Calculations on monoclinic manganese chromate [P21/c, No. 14] with r2SCAN+U yield a mean Bader basin volume (Mn) of 9.7 Å³, a mean Bader basin volume (Cr) of 7.2 Å³ and a mean Bader basin volume (O) of 14.6 Å³.
Calculations on monoclinic Na3Mg2SbO6 [C2/m, No. 12] with r2SCAN shifted to the HSE06 gap yield a refractive index at 589 nm (perpendicular to the ab plane) of 1.70, a refractive index at 589 nm (along b) of 1.74 and a refractive index at 589 nm (along a) of 1.74.
With r2SCAN+rVV10, we obtain for C14H20Cl4N2O4U [P-1] an electron density of states mass of 29 m_e, an effective density of conduction states at 300 K of 3.9e+21 per cm³, a distance to the next conduction band of 0.15 eV, a hole mass of 33 m_e, a hole density of states mass of 13 m_e and an effective density of valence states at 300 K of 1.2e+21 per cm³.
Calculations on monoclinic Li2FeCr(PO4)2 [P21/m, No. 11] with r2SCAN+U yield an electron mass (along b) of 2.8 m_e.
With DFT-r2SCAN, we obtain for tetragonal LiPdInF6 [P42nm, No. 102] a largest spin moment within a sphere of 1.43 μB and a best other order less best altermagnet of -5.2 meV per magnetic atom.
Calculations on columbite manganese niobate with DFT-HSE06 yield a calculated least direct gap of 3.67 eV.
Calculations on monoclinic Sr2RhTeO6 [C2/m, No. 12] with DFT-r2SCAN yield an elastic constant (C46) of 5.5 GPa.
With DFT-r2SCAN, we obtain for Y2CoNiSn4 [Pm] a quadrupole coupling size (Ni) of 4.46 MHz and a highest NQR line (Ni) of 2.26 MHz.
With r2SCAN+U, we obtain for BaSrCoO4 [P21/m] an elastic constant (C44) of 21.3 GPa, an elastic constant (C55) of 37.3 GPa, an elastic constant (C66) of 2.2 GPa, an elastic constant (C15) of -27.4 GPa, an elastic constant (C25) of -2.7 GPa and an elastic constant (C35) of -4.3 GPa.
Calculations on monoclinic Mn2CrSe3S [Cm, No. 8] with DFT-r2SCAN yield a quadrupole coupling size (S) of 5.89 MHz and a highest NQR line (S) of 3.07 MHz.
With DFT-r2SCAN, we obtain for tetragonal Ba3SrIn4 [P4/mmm, No. 123] a mean Bader charge (Ba) of 1.13 e, a mean Bader charge (Sr) of 1.29 e and a mean Bader charge (In) of -1.17 e.
With DFT-r2SCAN, we obtain for LaSc2Pd9 [P4/mmm] an electrons per atom (filled shells, Pd 4d) of 9.3 and a band centre from the Fermi level (filled shells, Pd 4d) of -2.66 eV.
Calculations on monoclinic Ba4InSn [C2/c, No. 15] with DFT-r2SCAN yield a nearest neighbours (Ba–In) of 3.60 Å and a nearest neighbours (Ba–Sn) of 3.66 Å.
Calculations on tetragonal CaIr4In2Sn4 [I-42m, No. 121] with DFT-r2SCAN yield a mean Bader charge (Ca) of 1.44 e, a mean Bader charge (Ir) of -1.21 e, a mean Bader charge (In) of 0.61 e and a mean Bader charge (Sn) of 0.54 e.
Calculations on tetragonal Sc3Pd12Ga [P4/mmm, No. 123] with DFT-r2SCAN yield a states at the Fermi level per eV per atom of its element (Sc 3d) of 0.41, a states at the Fermi level per eV per atom of its element (Pd 4d) of 0.58, a states at the Fermi level per eV per atom of its element (Ga 4s) of 0.15 and a states at the Fermi level per eV per atom of its element (Ga 4p) of 0.21.
Calculations on triclinic Ca(VO)2(PO4)2·4H2O [P1, No. 1] with r2SCAN+U yield a mean Bader charge (Ca) of 1.69 e, a mean Bader charge (V) of 2.19 e, a mean Bader charge (H) of 0.64 e, a mean Bader charge (P) of 3.88 e and a mean Bader charge (O) of -1.35 e.
Calculations on orthorhombic boron thiophosphate [I222, No. 23] with r2SCAN with spin–orbit coupling yield a valence spin splitting of 0.00 meV and a conduction spin splitting of 1 meV.
Calculations on orthorhombic V3WFe2 [Cmmm, No. 65] with DFT-r2SCAN yield a formation energy of -0.04 eV/atom.
With DFT-r2SCAN, we obtain for 193Ir Mössbauer spectroscopy of orthorhombic Ni14IrZn [Amm2, No. 38] an isomer shift against Ir metal (Ir) of 0.93 mm/s.
With DFT-r2SCAN, we obtain for K3AgF6 [P21/c] a net magnetic moment of 0.20 μB/atom.
Calculations on rhombohedral sodium hexabromoplatinate [R-3, No. 148] with DFT-HSE06 yield a calculated least direct gap of 2.80 eV, a calculated band gap with spin-orbit coupling of 2.52 eV and a calculated least direct gap with spin-orbit coupling of 2.74 eV.
With DFT-r2SCAN, we obtain for orthorhombic Sc12Co5Sn [Immm, No. 71] a formation energy of -0.28 eV/atom.
Calculations on Hf4V3Mn5 [Amm2] with DFT-r2SCAN yield a nearest neighbours (V–Mn) of 2.46 Å, a nearest neighbours (Hf–Mn) of 2.86 Å and a nearest neighbours (Hf–V) of 2.92 Å.
Calculations on rhombohedral PdHf3S6 [R-3, No. 148] with DFT-r2SCAN yield a mean Bader basin volume (Pd) of 17.2 Å³, a mean Bader basin volume (Hf) of 12.2 Å³ and a mean Bader basin volume (S) of 25.4 Å³.